Computed values

LiO (lithium peroxide) (P-6m2), shear strain of +3% between the [0001] and [11-20] directions / r²SCAN / elastic strain energy: 0.238 meV atom⁻¹ / tangential stress: 0.323 GPa
N3Sc2Zr (Immm), -0.5% strain applied along the [010] axis / SevenNet-l3i5 (machine-learned potential) / elastic strain energy: 0.352 meV atom⁻¹ / longitudinal stress in uniaxial tension (+) or compression (−): -1.941 GPa